First-principles data

| Formula | Symmetry | Method | Result |
|---|---|---|---|
| rhombohedral Pb2SeI2 | R-3m, #166 | r2SCAN+rVV10 | Vzz(Pb) 0.61 ×10²¹ V/m²; η of the EFG at Pb 0.00; Vzz(Se) -1.96 ×10²¹ V/m²; η of the EFG at Se 0.00; Vzz(I) 4.91 ×10²¹ V/m²; η of the EFG at I 0.00 |
| Sc3Pd12Al | P4/mmm | r2SCAN | Vzz(Al) -0.35 ×10²¹ V/m²; η of the EFG at Al 0.00; Al NQCC (absolute value) 1.24 MHz; highest-frequency Al NQR line 0.373 MHz |
| cubic La3Mn4Si4 | I-43m, #217 | r2SCAN | Vzz(La) -21.9 ×10²¹ V/m²; η of the EFG at La 0.00; La NQCC (absolute value) 109 MHz; highest-frequency La NQR line 23.4 MHz; Vzz(Mn) -3.74 ×10²¹ V/m²; η of the EFG at Mn 0.00 |
| MnTeS | P3m1 | r2SCAN+rVV10 | Vzz(S) 0.52 ×10²¹ V/m²; η of the EFG at S 0.00; S NQCC (absolute value) 0.865 MHz; highest-frequency S NQR line 0.432 MHz |
| Li3RhH6 | Pnma | r2SCAN | Vzz(Rh) 1.81 ×10²¹ V/m²; η of the EFG at Rh 0.28 |
| orthorhombic La2MnRhSi4 | Amm2, #38 | r2SCAN | Vzz(Mn) -1.27 ×10²¹ V/m²; η of the EFG at Mn 0.19; Mn NQCC (absolute value) 10.1 MHz; highest-frequency Mn NQR line 3.01 MHz; Vzz(Rh) 1.44 ×10²¹ V/m²; η of the EFG at Rh 0.49 |
| hexagonal Y3NiSn3Ge2 | P-62m, #189 | r2SCAN | Vzz(Sn) -13.1 ×10²¹ V/m²; η of the EFG at Sn 0.44; Vzz(Ge) -12.8 ×10²¹ V/m²; η of the EFG at Ge 0.00; Ge NQCC (absolute value) 60.6 MHz; highest-frequency Ge NQR line 10.1 MHz |
| tetragonal CaRuGa5 | P4/mmm, #123 | r2SCAN | Vzz(Ca) -0.76 ×10²¹ V/m²; η of the EFG at Ca 0.00; Ca NQCC (absolute value) 0.749 MHz; highest-frequency Ca NQR line 0.160 MHz |